DFT results

Task: estimate the optB88-vdW//rev-vdW-DF2 result for the reaction HfH(cyclo[CCHCHCHCH])(NH)Cl* → HfH(NH)Cl* + cyclo[CCHCHCHCH]* on Hf/N-terminated HfN(100) (remark: the same calculation in rev-vdW-DF2 missed its lab check; the saddle has no imaginary mode on a rigid slab; an earlier saddle may be higher).
Answer: forward activation barrier from the adsorbed reactant 1.07 eV

Q: What does RPBE//rev-vdW-DF2 give for the reaction CH2C(CH2)N* → CH2C(CH)N* + H* on Ni/Si-terminated NiSi(010) (axes b < a < c) (remark: the surface itself rearranges)?
A: The forward activation barrier from the adsorbed reactant is 1.31 eV.

Q: What does RPBE//rev-vdW-DF2 give for the reaction cyclo[C(CH2CH3)(SiH)CHCHCHCH]* → cyclo[C(CH2CH3)(Si)CHCHCHCH]* + H* on Co/Si-terminated CoSi2(110)?
A: The forward activation barrier from the adsorbed reactant is 0.00 eV.

Task: estimate the r2SCAN+rVV10//rev-vdW-DF2 result for the loss of one F atom from adsorbed CH3F to the Co(0001) surface, leaving CH3* and F* (remark: the same calculation in rev-vdW-DF2 missed its lab check; the barrier may be too low, as DFT didn't follow the whole path).
Answer: forward activation barrier from the adsorbed reactant 0.89 eV and transition-state energy referenced to the vapour-phase reactant 0.57 eV

Q: What does rev-vdW-DF2 give for the reaction BF3* → BF2* + F* on Rh(100) (remark: this method missed its lab check)?
A: The forward activation barrier from the adsorbed reactant is 0.74 eV and the transition-state energy referenced to the vapour-phase reactant is 0.54 eV.

Q: What does r2SCAN+rVV10//rev-vdW-DF2 give for *MoI4 → *MoI3 + *I on Mo(110) predosed with boron to 23.2 atoms nm⁻² (slab cell with a surface area of 1.12 nm²) (remark: the same calculation in rev-vdW-DF2 missed its lab check on clean surfaces' barriers; the saddle is mainly another motion than the bond's breaking)?
A: The forward activation barrier from the adsorbed reactant is 0.08 eV and the transition-state energy referenced to the vapour-phase reactant is -3.90 eV.

Q: What does rev-vdW-DF2 give for the reaction HCl* → Cl* + H* on Si-terminated NiSi2(111) precovered with 9.5 Cl per nm² (1.15 nm² cell) (remark: this method missed its lab check on clean surfaces' barriers; the surface itself rearranges; the layer rearranges into a higher form than its reference, and a lower one may exist)?
A: The forward activation barrier from the adsorbed reactant is 1.25 eV, the reverse activation barrier from the separately adsorbed products is 1.37 eV, the transition-state energy referenced to the vapour-phase reactant is 1.06 eV and the ΔEa,app (covered − clean), with gas-phase reference states is 1.01 eV.

Task: estimate the r2SCAN+rVV10//rev-vdW-DF2 result for HCO(ads) → CH(ads) + O(ads) on Al/Cu-terminated η2-CuAl(001) in the b < c < a axis setting (remark: the same calculation in rev-vdW-DF2 missed its lab check).
Answer: forward activation barrier from the adsorbed reactant 0.68 eV

Task: estimate the optB88-vdW//rev-vdW-DF2 result for the reaction Co(CH2CHCH2)(CO)3* → Co(CH2CHCH2)(CO)2* + CO* on Co/Si-terminated CoSi(100) precovered with 2.6 CH2CHCH2 per nm² (1.56 nm² cell) (remark: the same calculation in rev-vdW-DF2 missed its lab check on clean surfaces' barriers; the barrier may be too high, as the path starts above the reactants' lowest state).
Answer: forward activation barrier from the adsorbed reactant 0.87 eV

Q: What does rev-vdW-DF2 give for the reaction SiHCl3* → SiCl3* + H* on Si-terminated NbSi2(10-12) precovered with 6.5 Br per nm² (1.53 nm² cell) (remark: this method missed its lab check on clean surfaces' barriers; the surface itself rearranges; the barrier may be too high, as the path starts above the reactants' lowest state; the layer rearranges into a higher form than its reference, and a lower one may exist)?
A: The forward activation barrier from the adsorbed reactant is 1.31 eV.

Task: estimate the RPBE//rev-vdW-DF2 result for the reaction SiH2I2* → SiH2I* + I* on Si-terminated tetragonal WSi2(112) precovered with 4.8 CH3 per nm² (1.24 nm² cell) (remark: the barrier may be too high, as the path starts above the reactants' lowest state; the surface itself rearranges; the layer rearranges into a higher form than its reference, and a lower one may exist; the reactant is unbound in this method, so this means little).
Answer: forward activation barrier from the adsorbed reactant 2.25 eV

Q: What does optB88-vdW//rev-vdW-DF2 give for the reaction Al(C2H5)F2* → Al(C2H5)F* + F* on Al-terminated NiAl(100) (remark: the same calculation in rev-vdW-DF2 missed its lab check)?
A: The forward activation barrier from the adsorbed reactant is 0.40 eV and the transition-state energy referenced to the vapour-phase reactant is -2.25 eV.

Task: estimate the RPBE//rev-vdW-DF2 result for the reaction Ru(Me-amd)2(CO)2* → Ru(Me-amd)2(CO)* + CO* on Ru(10-15) precovered with 5.9 CH3 per nm² (1.69 nm² cell, Me-amd: N,N'-dimethylacetamidinate) (remark: the layer rearranges into a higher form than its reference, and a lower one may exist; the saddle has no imaginary mode on a rigid slab; the search may have missed a lower arrangement of the layer; the reactant is unbound in this method, so this means little).
Answer: forward activation barrier from the adsorbed reactant 0.46 eV

Q: What does r2SCAN+rVV10//rev-vdW-DF2 give for CH3CH2CH2N(CH3)CH3* → CH3CHCH2N(CH3)CH3* + H* on Al/Cu-terminated θ-CuAl2(101) (remark: the same calculation in rev-vdW-DF2 missed its lab check)?
A: The forward activation barrier from the adsorbed reactant is 1.48 eV and the transition-state energy referenced to the vapour-phase reactant is 0.09 eV.

Q: What does rev-vdW-DF2 give for Al(CH3)3(ads) → Al(CH3)2(ads) + CH3(ads) on Al3Ta(110) (Al termination, Al precoverage 17.2 nm⁻²) (slab cell with a surface area of 1.4 nm²) (remark: this method missed its lab check on clean surfaces' barriers; the surface itself rearranges)?
A: The forward activation barrier from the adsorbed reactant is 0.21 eV, the reverse activation barrier from the separately adsorbed products is 0.28 eV and the transition-state energy referenced to the vapour-phase reactant is -0.50 eV.

Q: What does r2SCAN+rVV10//rev-vdW-DF2 give for Pt(CH3)2(CO)2(ads) → Pt(CH2)(CH3)(CO)2(ads) + H(ads) on Si-terminated PtSi(011), axes b < a < c, at an Cl precoverage of 5.7 nm⁻² (slab cell with a surface area of 1.58 nm²) (remark: the same calculation in rev-vdW-DF2 missed its lab check on clean surfaces' barriers; the surface itself rearranges)?
A: The forward activation barrier from the adsorbed reactant is 1.69 eV and the transition-state energy referenced to the vapour-phase reactant is 1.24 eV.

Q: What does RPBE//rev-vdW-DF2 give for the reaction Ta(cyclo[CCHCHCHCH])(CO)4* → Ta(CO)4* + cyclo[CCHCHCHCH]* on N-terminated ε-TaN(10-11) (remark: an adsorbate's ring lies on the surface, and has nearly left its metal)?
A: The forward activation barrier from the adsorbed reactant is 0.51 eV.

Q: What does RPBE//rev-vdW-DF2 give for the surface reaction CO2* → CO* + O* over Al-terminated RuAl(100) with a preadsorbed CO density of 11.2 per nm² (slab cell with a surface area of 1.07 nm²) (remark: an adsorbed state may be short-lived; the layer rearranges into a higher form than its reference, and a lower one may exist)?
A: The forward activation barrier from the adsorbed reactant is 2.30 eV.

Q: What does optB88-vdW//rev-vdW-DF2 give for the reaction AlH3(N(CH3)3)* → AlH2(N(CH3)3)* + H* on Al/Ir-terminated IrAl(110) precovered with 3.9 Al per nm² (slab cell with a surface area of 1.02 nm²) (remark: the same calculation in rev-vdW-DF2 missed its lab check on clean surfaces' barriers; the surface itself rearranges; the barrier may be far too high, as the path may not begin at the reactant's lowest pose; the saddle has no imaginary mode on a rigid slab; an earlier saddle may be higher)?
A: The forward activation barrier from the adsorbed reactant is 0.28 eV.

Task: estimate the r2SCAN+rVV10//rev-vdW-DF2 result for the reaction SiH2Br* → SiH2* + Br* on Si-terminated HfSi(210) (axes b < c < a) (remark: the same calculation in rev-vdW-DF2 missed its lab check).
Answer: forward activation barrier from the adsorbed reactant 0.33 eV

Task: estimate the rev-vdW-DF2 result for *HCOOH → *HCOO + *H on Ir(211) predosed with fluorine to 12.8 atoms nm⁻² (slab cell with a surface area of 1.09 nm²) (remark: this method missed its lab check on clean surfaces' barriers; the barrier may be too high, as the path starts above the reactants' lowest state; the layer rearranges into a higher form than its reference, and a lower one may exist).
Answer: forward activation barrier from the adsorbed reactant 1.92 eV, reverse activation barrier from the separately adsorbed products 1.18 eV, transition-state energy referenced to the vapour-phase reactant 0.77 eV and ΔEa,app (covered − clean), with gas-phase reference states 1.64 eV

Task: estimate the rev-vdW-DF2 result for the reaction AlFI* → AlF* + I* on Al-terminated D023-ZrAl3(110) (remark: this method missed its lab check).
Answer: forward activation barrier from the adsorbed reactant 0.14 eV

Q: What does rev-vdW-DF2 give for the reaction RuCl2(CO)3* → RuCl2(CO)2* + CO* on Ru/Si-terminated CsCl-type RuSi(110) precovered with 10.3 H per nm² (slab cell with a surface area of 0.97 nm²) (remark: this method missed its lab check on clean surfaces' barriers)?
A: The forward activation barrier from the adsorbed reactant is 0.43 eV, the transition-state energy referenced to the vapour-phase reactant is -1.78 eV and the ΔEa,app (covered − clean), with gas-phase reference states is 0.87 eV.

Task: estimate the RPBE//rev-vdW-DF2 result for the reaction Si2H6* → 2 SiH3* on Si-terminated IrSi(011) (axes b < a < c) precovered with 2.5 CH2CHCH2 per nm² (slab cell with a surface area of 1.57 nm²) (remark: it may split as it lands; the path may rise further; only an estimate, as no saddle converged; the reactant is unbound in this method, so this means little).
Answer: forward activation barrier from the adsorbed reactant 1.09 eV